{"compound": "Ba(SeH)2", "space_group": "P212121", "method": "r2SCAN+rVV10", "net spin moment [Bohr magnetons per atom]": 0.00}
{"compound": "Zn2NBr", "space_group": "I-42d", "method": "r2SCAN meta-GGA", "net spin moment [Bohr magnetons per atom]": 0.00}
{"compound": "GST124 (GeSb2Te4)", "space_group": "R3m", "method": "r2SCAN+D4", "net spin moment [Bohr magnetons per atom]": 0.00}
{"compound": "YRuSiH", "space_group": "P4/nmm", "method": "r2SCAN meta-GGA", "net spin moment [Bohr magnetons per atom]": 0.00}
{"compound": "HgTh2N2Te2", "space_group": "P-4m2", "method": "HSE06 hybrid DFT", "net spin moment [Bohr magnetons per atom]": 0.00}
{"compound": "Sm2Te3", "space_group": "Pnma", "method": "r2SCAN meta-GGA", "remark": "4f moments left out", "net spin moment [Bohr magnetons per atom]": 0.00}
{"compound": "YC2H", "space_group": "Cmcm", "method": "r2SCAN meta-GGA", "net spin moment [Bohr magnetons per atom]": 0.00}
{"compound": "SrCdBiH", "space_group": "P3m1", "method": "r2SCAN meta-GGA", "net spin moment [Bohr magnetons per atom]": 0.00}
{"compound": "BaTiTeO6", "space_group": "P312", "method": "HSE06 hybrid DFT", "net spin moment [Bohr magnetons per atom]": 0.00}
{"compound": "rock-salt zinc selenide", "method": "r2SCAN meta-GGA", "net spin moment [Bohr magnetons per atom]": 0.00}
{"compound": "BaHfSe3", "space_group": "Pnma", "method": "r2SCAN+rVV10", "net spin moment [Bohr magnetons per atom]": 0.00}
{"compound": "MgF2", "space_group": "Pa-3", "method": "r2SCAN meta-GGA", "net spin moment [Bohr magnetons per atom]": 0.00}
{"compound": "Sr2OBr2", "space_group": "Ibam", "method": "r2SCAN+rVV10", "net spin moment [Bohr magnetons per atom]": 0.00}
{"compound": "double perovskite Ba2CdTeO6", "method": "r2SCAN meta-GGA", "net spin moment [Bohr magnetons per atom]": 0.00}
{"compound": "mercury titanate (HgTiO3)", "space_group": "C2/m", "method": "r2SCAN+D4", "net spin moment [Bohr magnetons per atom]": 0.00}
{"compound": "CuScTe2", "space_group": "Cc", "method": "HSE06 hybrid DFT", "net spin moment [Bohr magnetons per atom]": 0.00}
{"compound": "Lu3Si3B2H", "space_group": "P-62m", "method": "r2SCAN meta-GGA", "net spin moment [Bohr magnetons per atom]": 0.00}
{"compound": "Na4BiGaO6", "space_group": "C2", "method": "HSE06 hybrid DFT", "net spin moment [Bohr magnetons per atom]": 0.00}
{"compound": "SrPtAs", "space_group": "P63/mmc", "method": "r2SCAN+rVV10", "net spin moment [Bohr magnetons per atom]": 0.00}
{"compound": "Li5ReN4", "space_group": "Pmmn", "method": "r2SCAN meta-GGA", "net spin moment [Bohr magnetons per atom]": 0.00}
{"compound": "Ta2Si3Te", "space_group": "Cmcm", "method": "r2SCAN+rVV10", "net spin moment [Bohr magnetons per atom]": 0.00}
{"compound": "Ba4SbAsO", "space_group": "I4mm", "method": "r2SCAN+rVV10", "net spin moment [Bohr magnetons per atom]": 0.00}
{"compound": "RaZnAsF", "space_group": "P4/nmm", "method": "r2SCAN+rVV10", "net spin moment [Bohr magnetons per atom]": 0.00}
{"compound": "ZnBe2I4Br2", "space_group": "Ibam", "method": "r2SCAN+rVV10", "net spin moment [Bohr magnetons per atom]": 0.00}
{"compound": "CuPt-type InAlP2", "method": "r2SCAN+rVV10", "net spin moment [Bohr magnetons per atom]": 0.00}
{"compound": "Hf3PdH2", "space_group": "Pmmm", "method": "r2SCAN meta-GGA", "net spin moment [Bohr magnetons per atom]": 0.00}
{"compound": "Lu2RhIr", "space_group": "Fm-3m", "method": "r2SCAN meta-GGA", "net spin moment [Bohr magnetons per atom]": 0.00}
{"compound": "RbZnP", "space_group": "P4/nmm", "method": "r2SCAN+rVV10", "net spin moment [Bohr magnetons per atom]": 0.00}
{"compound": "Fr2LiVO4", "space_group": "Cmc21", "method": "r2SCAN+rVV10", "net spin moment [Bohr magnetons per atom]": 0.00}
{"compound": "silver tantalate (AgTaO3)", "space_group": "Pmmm", "method": "r2SCAN meta-GGA", "net spin moment [Bohr magnetons per atom]": 0.00}
{"compound": "CuI", "space_group": "P63/mmc", "method": "vdW-DF3-opt2", "net spin moment [Bohr magnetons per atom]": 0.00}
{"compound": "PbSnS2", "space_group": "P21/m", "method": "r2SCAN+rVV10", "net spin moment [Bohr magnetons per atom]": 0.00}